DFT results

PBE+D3(BJ) predicts that Sb2SSeTe [R3m] (ε_biax = -0.75% in the (0001) plane) has an a of 4.027 Å, a length of lattice vector c of 28.46 Å, a D_calc of 6.008 g/cm³, a mean nearest-neighbour (NN) spacing of 2.863 Å, a minimum first-shell distance around Te of 2.946 Å and a distance from tellurium to the furthest atom in its first coordination sphere of 2.946 Å.

PBE gives GeSi5N8 [Pm] (-1.5% biaxial strain in the (001) plane) an a of 7.607 Å, a lattice parameter b of 2.913 Å, a length of lattice vector c of 7.782 Å, a D_calc of 3.586 g/cm³, a mean nearest-neighbour (NN) spacing of 1.742 Å and a minimum first-shell distance around N of 1.725 Å.

r2SCAN gives calcite-type iron carbonate (uniaxial strain ∥ [1-100]: -3%) an a of 4.615 Å, a length of lattice vector c of 15.15 Å, a D_calc of 4.045 g/cm³, a mean nearest-neighbour (NN) spacing of 1.452 Å, a minimum first-shell distance around O of 1.289 Å and a distance from oxygen to the furthest atom in its first coordination sphere of 1.291 Å. Experiment gives unstrained FeCO3 (siderite, R-3c) a = 4.72, c = 15.46 Å (about 95% FeCO3) and a density of 3.85 g/cm³.

PBE gives aluminum antimonate (AlSbO4) [P3121] an a of 5.334 Å, a length of lattice vector c of 12.01 Å, a D_calc of 3.580 g/cm³, a mean nearest-neighbour (NN) spacing of 1.792 Å, a minimum first-shell distance around Sb of 1.886 Å and a distance from antimony to the furthest atom in its first coordination sphere of 1.894 Å.

PBE gives MnTa4S8 [P63/mmc] (ε_biax = +1.2% in the (0001) plane) an a of 6.764 Å, a length of lattice vector c of 12.42 Å, a D_calc of 6.987 g/cm³, a mean nearest-neighbour (NN) spacing of 2.488 Å, a minimum first-shell distance around S of 2.464 Å and a distance from sulfur to the furthest atom in its first coordination sphere of 2.514 Å.

PBEsol gives Pb4SSe3 [Pmm2] an a of 4.276 Å, a lattice parameter b of 12.10 Å, a length of lattice vector c of 4.277 Å, a D_calc of 8.241 g/cm³ and a mean nearest-neighbour (NN) spacing of 2.992 Å.

PBE gives Cr4TmC [P6/mmm] an a of 5.115 Å and a length of lattice vector c of 6.844 Å.

PBEsol predicts that In4Cu7Pd [P-3m1] (uniaxial strain ∥ [11-20]: +1%) has an a of 4.334 Å, a length of lattice vector c of 10.82 Å, a D_calc of 9.456 g/cm³, a mean nearest-neighbour (NN) spacing of 2.613 Å, a minimum first-shell distance around Cu of 2.585 Å and a distance from copper to the furthest atom in its first coordination sphere of 3.212 Å.

PBEsol gives tin disulfide (SnS2) [I-42d] an a of 5.744 Å, a length of lattice vector c of 10.02 Å, a D_calc of 3.675 g/cm³ and a mean nearest-neighbour (NN) spacing of 2.411 Å. When SnS2 (hexagonal, P-3m1) is measured, the density is 4.5 g/cm³.

PBEsol gives NbTaO5 [Pm] (uniaxial strain ∥ [100]: +1%) an a of 3.879 Å, a lattice parameter b of 3.850 Å, a length of lattice vector c of 6.752 Å, a D_calc of 6.072 g/cm³, a mean nearest-neighbour (NN) spacing of 1.921 Å and a minimum first-shell distance around Ta of 1.926 Å.

PBEsol predicts that ZnCdGeO4 [Imma] (ε_biax = +0.5% in the (010) plane) has an a of 6.013 Å, a lattice parameter b of 6.048 Å, a length of lattice vector c of 8.943 Å, a D_calc of 6.421 g/cm³, a mean nearest-neighbour (NN) spacing of 1.969 Å and a minimum first-shell distance around O of 1.881 Å.

LDA gives SiO2 [P3121] (+3.6% biaxial strain in the (0001) plane) an a of 5.053 Å, a length of lattice vector c of 5.354 Å, a D_calc of 2.528 g/cm³, a mean nearest-neighbour (NN) spacing of 1.615 Å, a minimum first-shell distance around Si of 1.615 Å and a distance from silicon to the furthest atom in its first coordination sphere of 1.617 Å. When unstrained SiO2 (quartz (low, below 573 C), P3121) is measured, a = 4.913, c = 5.404 Å. When unstrained SiO2 (quartz, P3121) is measured, the density is 2.6 g/cm³ (citrine variety).

PBEsol gives W5Nb2 [C2/m] (ε_biax = -1% in the (010) plane) an a of 9.450 Å, a lattice parameter b of 4.543 Å, a length of lattice vector c of 5.227 Å, a D_calc of 16.44 g/cm³, a mean nearest-neighbour (NN) spacing of 2.719 Å and a minimum first-shell distance around Nb of 2.729 Å.

PBE predicts that In6Mn6Dy [Immm] has an a of 5.468 Å, a lattice parameter b of 9.415 Å and a length of lattice vector c of 9.445 Å.

r2SCAN gives NbTa3O10 [Pmm2] (uniaxial strain ∥ [001]: +4.5%) an a of 3.804 Å, a lattice parameter b of 7.194 Å, a length of lattice vector c of 6.481 Å, a D_calc of 7.449 g/cm³, a mean nearest-neighbour (NN) spacing of 1.920 Å and a minimum first-shell distance around Ta of 1.903 Å.

PBE predicts that AuNi7 [P4/mmm] (ε_biax = -4.5% in the (001) plane) has an a of 4.926 Å, a length of lattice vector c of 3.752 Å, a D_calc of 11.09 g/cm³, a mean nearest-neighbour (NN) spacing of 2.420 Å, a minimum first-shell distance around Ni of 2.376 Å and a distance from nickel to the furthest atom in its first coordination sphere of 2.602 Å.

PBEsol gives Ag3Sb [P-6m2] (-2% biaxial strain in the (0001) plane) an a of 3.005 Å, a length of lattice vector c of 9.613 Å, a D_calc of 9.838 g/cm³, a mean nearest-neighbour (NN) spacing of 2.882 Å, a minimum first-shell distance around Ag of 2.841 Å and a distance from silver to the furthest atom in its first coordination sphere of 3.090 Å. Measurements on unstrained Ag3Sb (dyscrasite) find a density of 9.74 g/cm³ (natural mineral).

PBE+D3(BJ) gives Ta2ZrHfS8 [P2/m] (uniaxial strain ∥ [010]: -2%) an a of 6.032 Å, a lattice parameter b of 3.378 Å, a length of lattice vector c of 11.53 Å, a D_calc of 6.280 g/cm³, a mean nearest-neighbour (NN) spacing of 2.478 Å and a minimum first-shell distance around S of 2.467 Å.

PBEsol gives Ge3Si3N8 [Cc] an a of 8.027 Å, a lattice parameter b of 13.83 Å, a length of lattice vector c of 5.776 Å, a D_calc of 4.290 g/cm³, a mean nearest-neighbour (NN) spacing of 1.768 Å and a conventional unit cell angle β of 90.12 deg.

PBEsol gives CoNiGeSi [Pmm2] an a of 2.930 Å, a lattice parameter b of 3.368 Å, a length of lattice vector c of 14.37 Å, a D_calc of 7.666 g/cm³, a mean nearest-neighbour (NN) spacing of 2.343 Å and a minimum first-shell distance around Ge of 2.373 Å.

PBEsol predicts that Zr4CN3 [Pm-3m] has an a of 4.584 Å, a D_calc of 7.224 g/cm³ and a mean nearest-neighbour (NN) spacing of 2.292 Å.

PBEsol gives a two-dimensional (2D) nanosheet of Nb2Se3S an a of 3.391 Å, a lattice parameter b of 5.880 Å, a mean nearest-neighbour (NN) spacing of 2.513 Å, a separation of the outermost nuclei along the surface normal of 3.399 Å, a minimum first-shell distance around Se of 2.583 Å and a distance from selenium to the furthest atom in its first coordination sphere of 2.606 Å.

r2SCAN predicts that TiZrSi2 [Pmmm] has an a of 3.789 Å, a lattice parameter b of 3.881 Å, a length of lattice vector c of 4.411 Å, a D_calc of 4.999 g/cm³ and a mean nearest-neighbour (NN) spacing of 2.712 Å.

PBE predicts that WC-type molybdenum phosphide (ε_biax = -0.8% in the (0001) plane) has an a of 3.215 Å, a length of lattice vector c of 3.211 Å, a D_calc of 7.332 g/cm³, a mean nearest-neighbour (NN) spacing of 2.454 Å, a minimum first-shell distance around P of 2.454 Å and a distance from phosphorus to the furthest atom in its first coordination sphere of 2.454 Å. In experiments on unstrained MoP (hP2, P-6m2), a = 3.23 Å. In experiments on unstrained MoP (hexagonal, P-6m2), the density is 7.34 g/cm³ (298 K).